harmonic transition-state theory on rev-vdW-DF2 predicts that H loss from cyclo[CH2CH2CHCHCH2CHCHCH]* to the surface, giving cyclo[CH2CHCHCH2CHCHCHCH]* + H*, on Rh(100) (remark: this method missed its lab check on barriers) has a lg(k_fwd/s⁻¹) at 200 °C of 10.9, a lg(k_fwd/s⁻¹) at 300 °C of 11.1, a lg(k_fwd/s⁻¹) at 400 °C of 11.3 and a lg(k_rev/s⁻¹) at 300 °C, site-normalised, unit coverages of 4.6.
harmonic transition-state theory on RPBE//rev-vdW-DF2 gives the reaction Ru(C6H6)(chd)* → Ru(cyclo[CCHCHCHCHCH])(chd)* + H* on Ru(10-15) precovered with 1.2 chd per nm² (1.69 nm² cell, chd: 1,3-cyclohexadiene) (remark: an adsorbate's ring lies on the surface, and has nearly left its metal; may be too fast, as any rise to the separated fragments isn't counted) a lg(k_fwd/s⁻¹) at 200 °C of 3.3, a lg(k_fwd/s⁻¹) at 300 °C of 5.0 and a lg(k_fwd/s⁻¹) at 400 °C of 6.2.
harmonic transition-state theory on r2SCAN+rVV10//rev-vdW-DF2 gives MoF6* + BH2* → MoF5* + BH2F* on Mo(111) (remark: the same calculation in rev-vdW-DF2 missed its lab check on barriers; the path may rise further; only an estimate, as no saddle converged) a log10 of the forward reaction rate per site in s⁻¹ at unit coverages and 200 °C of 11.8, a log10 of the forward reaction rate per site in s⁻¹ at unit coverages and 300 °C of 11.7, a log10 of the forward reaction rate per site in s⁻¹ at unit coverages and 400 °C of 11.7 and a lg(k_rev/s⁻¹) at 300 °C, site-normalised, unit coverages of -1.1.
harmonic transition-state theory on rev-vdW-DF2 predicts that the reaction Ru(tmm)(CO)2* → Ru(tmm)(CO)* + CO* on Al/Ru-terminated RuAl(110) (tmm: trimethylenemethane) (remark: this method missed its lab check on barriers) has a lg(k_fwd/s⁻¹) at 200 °C of 10.3, a lg(k_fwd/s⁻¹) at 300 °C of 10.8, a lg(k_fwd/s⁻¹) at 400 °C of 11.1 and a lg(k_rev/s⁻¹) at 300 °C, site-normalised, unit coverages of 7.2.
harmonic transition-state theory on optB88-vdW//rev-vdW-DF2 predicts that the reaction TiCpCl3* → Ti(cyclo[CCHCHCHCH])Cl3* + H* on Si-terminated C54-TiSi2(111) precovered with 3.3 (Cp) per nm² (supercell area of 1.82 nm²) (remark: the same calculation in rev-vdW-DF2 missed its lab check on clean surfaces' barriers; a lower path may have been missed; may be too fast, as any rise to the separated fragments isn't counted) has a lg(k_fwd/s⁻¹) at 200 °C of -5.6, a lg(k_fwd/s⁻¹) at 300 °C of -2.6, a lg(k_fwd/s⁻¹) at 400 °C of -0.4 and a base-10 logarithm of the reaction probability per incident gas molecule at 300 °C, if not blocked by the layer of -12.8.
harmonic transition-state theory on RPBE//rev-vdW-DF2 predicts that the surface reaction AlI3* → AlI2* + I* on NiAl (110), Al/Ni-terminated, carrying 3.0 EtCp per nm² beforehand (supercell area of 1.64 nm²) (remark: an adsorbed state may be short-lived; it may split as it lands; the saddle has no imaginary mode on a rigid slab; may be too fast, as any rise to the separated fragments isn't counted) has a lg(k_fwd/s⁻¹) at 200 °C of -8.9, a lg(k_fwd/s⁻¹) at 300 °C of -5.2 and a lg(k_fwd/s⁻¹) at 400 °C of -2.6.
harmonic transition-state theory on optB88-vdW//rev-vdW-DF2 gives the reaction Pt(CH3)2(CO)2* → Pt(CH3)2(CO)* + CO* on Si-terminated PtSi(011) (axes b < a < c) precovered with 3.8 CH3 per nm² (supercell area of 1.58 nm²) (remark: the same calculation in rev-vdW-DF2 missed its lab check on clean surfaces' barriers; may be too fast, as any rise to the separated fragments isn't counted) a lg(k_fwd/s⁻¹) at 200 °C of 11.5, a lg(k_fwd/s⁻¹) at 300 °C of 11.8, a lg(k_fwd/s⁻¹) at 400 °C of 12.1 and a base-10 logarithm of the reaction probability per incident gas molecule at 300 °C, if not blocked by the layer of 0.0.
harmonic transition-state theory on RPBE//rev-vdW-DF2 gives the dissociation of adsorbed Ir(hfac) into adsorbed Ir(CF3C(O)CC(CF3)O) and adsorbed H on Ir(100) (hfac: hexafluoroacetylacetonate) a lg(k_fwd/s⁻¹) at 200 °C of 7.1, a lg(k_fwd/s⁻¹) at 300 °C of 8.3, a lg(k_fwd/s⁻¹) at 400 °C of 9.2 and a lg(k_rev/s⁻¹) at 300 °C, site-normalised, unit coverages of 2.7.
harmonic transition-state theory on RPBE//rev-vdW-DF2 gives the reaction Co(acac)2* → Co(acac)* + acac* on Si-terminated CoSi2(111) precovered with 8.1 H per nm² (1.49 nm² cell, acac: acetylacetonate) (remark: the layer has a lower arrangement that the search missed; DFT didn't follow the whole path; may be too fast, as any rise to the separated fragments isn't counted; the reactant is unbound in this method, so this means little) a lg(k_fwd/s⁻¹) at 200 °C of 9.6, a lg(k_fwd/s⁻¹) at 300 °C of 10.4 and a lg(k_fwd/s⁻¹) at 400 °C of 11.0.
harmonic transition-state theory on rev-vdW-DF2 gives the reaction TiCp2* → Ti(Cp)* + (Cp)* on N/Ti-terminated TiN(100) (remark: this method missed its lab check on barriers; the saddle has no imaginary mode on a rigid slab; DFT didn't follow the whole path) a lg(k_fwd/s⁻¹) at 200 °C of 8.1, a lg(k_fwd/s⁻¹) at 300 °C of 9.1, a lg(k_fwd/s⁻¹) at 400 °C of 9.8 and a lg(k_rev/s⁻¹) at 300 °C, site-normalised, unit coverages of 10.4.
harmonic transition-state theory on RPBE//rev-vdW-DF2 predicts that the reaction Ir(Me-amd)(CO)* → Ir(Me-amd)* + CO* on Si-terminated IrSi(011) (axes b < a < c) precovered with 15.3 Si per nm² (1.57 nm² cell, Me-amd: N,N'-dimethylacetamidinate) (remark: the surface itself rearranges; the layer is metastable) has a lg(k_fwd/s⁻¹) at 200 °C of 0.4, a lg(k_fwd/s⁻¹) at 300 °C of 2.7 and a lg(k_fwd/s⁻¹) at 400 °C of 4.4.
harmonic transition-state theory on r2SCAN+rVV10//rev-vdW-DF2 gives CH3CH(CH2)CH3 ligand loss, Al(CH3CH(CH2)CH3)3* → Al(CH3CH(CH2)CH3)2* + CH3CH(CH2)CH3*, on the Al/Sc-terminated Al3Sc(111) surface carrying 6.9 preadsorbed Cl atoms per nm² (supercell area of 2.03 nm²) (remark: the same calculation in rev-vdW-DF2 missed its lab check on clean surfaces' barriers; the layer rearranges into a higher form than its reference, and a lower one may exist; may be too fast, as any rise to the separated fragments isn't counted) a lg(k_fwd/s⁻¹) at 200 °C of 2.8, a lg(k_fwd/s⁻¹) at 300 °C of 4.5 and a lg(k_fwd/s⁻¹) at 400 °C of 5.8.
harmonic transition-state theory on r2SCAN+rVV10//rev-vdW-DF2 predicts that the reaction Al(N(CH3)2)3I* → Al(N(CH3)2)3* + I* on Al/Cu-terminated η2-CuAl(001) (axes b < c < a) (remark: the same calculation in rev-vdW-DF2 missed its lab check on barriers) has a lg(k_fwd/s⁻¹) at 200 °C of 3.2, a lg(k_fwd/s⁻¹) at 300 °C of 5.0, a lg(k_fwd/s⁻¹) at 400 °C of 6.4 and a lg(k_rev/s⁻¹) at 300 °C, site-normalised, unit coverages of 3.2.
harmonic transition-state theory on optB88-vdW//rev-vdW-DF2 gives the reaction (MeCp)* → cyclo[C(CH2)CHCHCHCH]* + H* on Hf/N-terminated HfN(100) (remark: the same calculation in rev-vdW-DF2 missed its lab check on barriers) a lg(k_fwd/s⁻¹) at 200 °C of 2.1, a lg(k_fwd/s⁻¹) at 300 °C of 3.9, a lg(k_fwd/s⁻¹) at 400 °C of 5.1 and a lg(k_rev/s⁻¹) at 300 °C, site-normalised, unit coverages of -1.1.
harmonic transition-state theory on rev-vdW-DF2 predicts that dissociation of adsorbed NbCl5 into NbCl4* and Cl* on Si-terminated NbSi2(10-12) bearing 6.5 CH3 per nm² (supercell area of 1.53 nm²) (remark: this method missed its lab check on clean surfaces' barriers; the surface itself rearranges; includes a transfer of charge that depends on the cell, and is probably overstated; the layer rearranges into a higher form than its reference, and a lower one may exist; may include a further rebuilding of the surface; getting through the layer probably has a higher barrier; may be too fast, as any rise to the separated fragments isn't counted) has a lg(k_fwd/s⁻¹) at 200 °C of -1.2, a lg(k_fwd/s⁻¹) at 300 °C of 0.7 and a lg(k_fwd/s⁻¹) at 400 °C of 2.1.
harmonic transition-state theory on rev-vdW-DF2 predicts that the reaction CH3Br* → CH3* + Br* on Si-terminated HfSi(210) (axes b < c < a) (remark: this method missed its lab check on barriers) has a lg(k_fwd/s⁻¹) at 200 °C of 6.6, a lg(k_fwd/s⁻¹) at 300 °C of 7.6, a lg(k_fwd/s⁻¹) at 400 °C of 8.4, a lg(k_rev/s⁻¹) at 300 °C, site-normalised, unit coverages of -2.6 and a log10 of the reaction probability per gas-surface collision at 300 °C of -0.5.
harmonic transition-state theory on RPBE//rev-vdW-DF2 gives SiCl2N(CH3)2* dissociating to N(CH3)2* + SiCl2* on Mo/Si-terminated tetragonal MoSi2 (110) a lg(k_fwd/s⁻¹) at 200 °C of 3.2, a lg(k_fwd/s⁻¹) at 300 °C of 5.0, a lg(k_fwd/s⁻¹) at 400 °C of 6.2 and a lg(k_rev/s⁻¹) at 300 °C, site-normalised, unit coverages of 5.3.
harmonic transition-state theory on RPBE//rev-vdW-DF2 gives the reaction WOF4* → WF4* + O* on Si-terminated tetragonal WSi2(112) precovered with 4.8 CH3 per nm² (supercell area of 1.24 nm²) (remark: the surface itself rearranges; the layer rearranges into a higher form than its reference, and a lower one may exist; a lower path may have been missed; DFT didn't follow the whole path; may be too fast, as any rise to the separated fragments isn't counted) a lg(k_fwd/s⁻¹) at 200 °C of -16.0, a lg(k_fwd/s⁻¹) at 300 °C of -11.2, a lg(k_fwd/s⁻¹) at 400 °C of -7.9 and a base-10 logarithm of the reaction probability per incident gas molecule at 300 °C, if not blocked by the layer of -27.9.
harmonic transition-state theory on rev-vdW-DF2 predicts that the reaction cyclo[CH(Si)CHCHCHCH]* → (Cp)* + Si* on Si/Ti-terminated Ti5Si3(0001) (remark: this method missed its lab check on barriers; the program warned about an electronic state) has a lg(k_fwd/s⁻¹) at 200 °C of 12.6, a lg(k_fwd/s⁻¹) at 300 °C of 12.7, a lg(k_fwd/s⁻¹) at 400 °C of 12.8 and a lg(k_rev/s⁻¹) at 300 °C, site-normalised, unit coverages of 2.7.
harmonic transition-state theory on r2SCAN+rVV10//rev-vdW-DF2 predicts that Ta(CH3O)3(NH2)* dissociation into Ta(CH3O)2(NH2)* + CH3O* on the nitrogen-terminated (10-11) surface of ε-TaN (remark: the same calculation in rev-vdW-DF2 missed its lab check on barriers) has a lg(k_fwd/s⁻¹) at 200 °C of 5.3, a lg(k_fwd/s⁻¹) at 300 °C of 6.8, a lg(k_fwd/s⁻¹) at 400 °C of 7.8 and a lg(k_rev/s⁻¹) at 300 °C, site-normalised, unit coverages of 4.3.
harmonic transition-state theory on rev-vdW-DF2 predicts that the reaction OC(O)CHC(O)O* → OC(O)CHCO* + O* on Pt(111) (remark: this method missed its lab check on barriers) has a lg(k_fwd/s⁻¹) at 200 °C of 3.1, a lg(k_fwd/s⁻¹) at 300 °C of 4.9, a lg(k_fwd/s⁻¹) at 400 °C of 6.1 and a lg(k_rev/s⁻¹) at 300 °C, site-normalised, unit coverages of 4.3.
harmonic transition-state theory on optB88-vdW//rev-vdW-DF2 predicts that the reaction AlH2(dmap)* → AlH(dmap)* + H* on Al/Cu-terminated θ-CuAl2(101) (dmap: 1-dimethylamino-2-propoxide) (remark: the same calculation in rev-vdW-DF2 missed its lab check on barriers; a bond is so stretched that an adsorbate may be little more than its pieces; the path may not begin at the reactant's pose) has a lg(k_fwd/s⁻¹) at 200 °C of 9.6, a lg(k_fwd/s⁻¹) at 300 °C of 10.1 and a lg(k_fwd/s⁻¹) at 400 °C of 10.5.
harmonic transition-state theory on r2SCAN+rVV10//rev-vdW-DF2 predicts that W(CH3)(CH)* dissociation into W(CH)* and CH3* on W(110) (remark: the same calculation in rev-vdW-DF2 missed its lab check on barriers) has a lg(k_fwd/s⁻¹) at 200 °C of 5.5, a lg(k_fwd/s⁻¹) at 300 °C of 6.8, a lg(k_fwd/s⁻¹) at 400 °C of 7.6 and a lg(k_rev/s⁻¹) at 300 °C, site-normalised, unit coverages of 7.6.
harmonic transition-state theory on rev-vdW-DF2 gives MoO2Br2* dissociation to MoO2Br* + Br* over Si-precovered, Si-terminated Mo3Si(110) (8.9 adatoms/nm²) (supercell area of 1.35 nm²) (remark: this method missed its lab check on clean surfaces' barriers; may be too fast, as any rise to the separated fragments isn't counted) a lg(k_fwd/s⁻¹) at 200 °C of 10.0, a lg(k_fwd/s⁻¹) at 300 °C of 10.5, a lg(k_fwd/s⁻¹) at 400 °C of 10.8 and a log10 of the reaction probability per gas-surface collision at 300 °C of 0.0.